Calculated properties

Q: What does RPBE give for SiGe (space group I-4m2) (-2.4% (001) biaxial strain)?
A: The volume per atom is 21.9 Å3/atom.

Task: estimate the DFT (PBE) result for Ti2MnCdO6 (space group R3) (-0.75% (0001) biaxial strain).
Answer: out-of-plane strain normal to (0001) 0.674 %

Task: estimate the PBE+D3(BJ) result for Ga5AlP4As2 (space group Cm).
Answer: directional harmonic mean hole mass ⟨1/m_h*⟩⁻¹ 0.193 m_e

Q: What does DFT (PBEsol) give for GeSn2N4 (space group P2_1/m) (sheared by +3.6% between the [100] and [010] axes)?
A: The lowest zone-center optical phonon frequency (negative if imaginary) is 61.69 cm^-1.

Task: estimate the GW (G0W0 from PBEsol) result for MgHgSeTe (space group R3m).
Answer: computed minimum direct band gap 0.839 eV

Q: What does DFT (PBEsol) give for NiAs-type RhTe (remark: doubtful)?
A: The ⟨v_F⟩ is 5.061 10⁵ m/s.

Q: What does LAK give for Ni3FeSi2 (space group P-3m1)?
A: The electronic density of states near the Fermi level (within about 0.2 eV) is 0.619 states/eV per atom, the spin polarization ratio near the Fermi energy is -43.78 % and the largest local spin magnetic moment μ_spin is 2.443 μB.

Q: What does PBE+D3(BJ) give for Ti2N2ClBr (space group Pmm2) (remark: without LO-TO splitting)?
A: The top zone-centre optical mode is 646 cm^-1.

Q: What does DFT (PBE) give for CdS (space group P6_3mc)?
A: The electron band mass is 0.12 m_e.
Experimentally, CdS (wurtzite, P63mc) has an electron mass of 0.208 m_e.

Q: What does DFT (r2SCAN) give for Al3GaZn2O8 (space group R-3m)?
A: The E_form is -2.72 eV atom⁻¹.

Q: What does DFT (PBE) give for Zr4S3SeTe4 (space group P3m1)?
A: The computed band-gap energy is 0.00 eV.

Q: What does DFT (PBE) give for In2RhLi (space group Fm-3m)?
A: The elastic modulus C44 is 62.83 GPa, the Poisson's ratio ν_H in the Hill approximation is 0.322, the longitudinal sound velocity v_l (polycrystalline) is 4.144 km s⁻¹, the polycrystalline shear wave velocity is 2.125 km s⁻¹ and the Debye temperature from elastic constants is 273.7 K.

Q: What does PBE0@PBE give for SnGe3O8 (space group C2/m) (-1% biaxial strain in the (001) plane)?
A: The computed band-gap energy is 3.51 eV.

Task: estimate the DFT (PBE) result for InAlSb2 (space group R-3m).
Answer: electronic density of states near the Fermi level (within about 0.2 eV) 0.568 states/eV per atom and ⟨v_F⟩ 7.938 10⁵ m/s

Q: What does PET-MAD-S 1.6 (machine-learned potential) give for GeSi7 (space group Amm2) (-1% (100) biaxial strain)?
A: The volume per atom is 20.2 Å3/atom.

Task: estimate the PBE+D3(BJ) result for Ga4TeSe2S (space group R3m) (+2.4% (0001) biaxial strain).
Answer: volume per atom 25.8 Å3/atom

Q: What does DFT (r2SCAN) give for Pt2IrNiSi4 (space group Pm)?
A: The density of states at the Fermi energy is 0.228 states/eV per atom.

Task: estimate the DFT (r2SCAN) result for GaAgSSe (space group Pc) (P1 configuration, 50% heteroatomic pairs).
Answer: directional harmonic mean hole mass ⟨1/m_h*⟩⁻¹ 0.324 m_e

Q: What does revTPSS give for CuAl (space group R-3m) (remark: doubtful: it includes the strain energy of another functional's geometry)?
A: The relative energy vs. the P-1 polymorph is 98.12 meV/atom.

Task: estimate the r2SCAN+rVV10 result for GeSb2Te4 (space group R3m).
Answer: E_form -0.10 eV atom⁻¹
In the lab, GeSb2Te4 (layered tetradymite-like, R-3m) shows a formation enthalpy of -79.14 kJ/mol (298 K, silver-saturated, extrapolated from 455-505 K, EMF of galvanic cells).

Task: estimate the rSCAN result for CrFeSi2 (space group P2_1) (+1.5% axial strain in the [100] direction).
Answer: electronic density of states near the Fermi level (within about 0.2 eV) 0.578 states/eV per atom, spin polarization ratio near the Fermi energy -46.65 % and largest local spin magnetic moment μ_spin 1.050 μB

Task: estimate the DFT (r2SCAN) result for Sr2ZrNbO6 (space group P4/mmm) (remark: doubtful: it includes the strain energy of another functional's geometry).
Answer: E_form -3.35 eV atom⁻¹

Task: estimate the AM05 result for PdPt3 (space group Cmmm) (+0.5% axial strain in the [100] direction).
Answer: electronic density of states near the Fermi level (within about 0.2 eV) 1.819 states/eV per atom

Q: What does DFT (r2SCAN) give for CsCl-type RuZr?
A: The electronic density of states near the Fermi level (within about 0.2 eV) is 0.251 states/eV per atom, the ⟨v_F⟩ is 6.772 10⁵ m/s, the intraband plasma frequency ω_p (isotropic average) is 4.726 eV and the (ρλ)_avg over directions is 17.78 10⁻¹⁶ Ω m².